Q: What does r²SCAN give for triclinic Na$_{4}$MgZnSi$_{2}$O$_{8}$ (No. 1)?
A: The mean distance from Zn to its 4 nearest neighbours is 1.961 Å.

Task: estimate the GGA-PBEsol result for MgZnCdO3 (Cm).
Answer: mean distance from Zn to its 4 nearest neighbours 1.986 Å and mean distance from Cd to its 4 nearest neighbours 2.190 Å

Task: estimate the GGA-PBE result for Cd2Hg2MgZn3Se8 (Cm).
Answer: mean distance from Zn to its 4 nearest neighbours 2.506 Å and mean distance from Mg to its 4 nearest neighbours 2.594 Å

Q: What does GGA-PBE give for monoclinic MgCd$_{2}$Zn$_{2}$CoO$_{6}$ (No. 8)?
A: The mean distance from Zn to its 4 nearest neighbours is 2.019 Å and the mean distance from Co to its 4 nearest neighbours is 1.974 Å.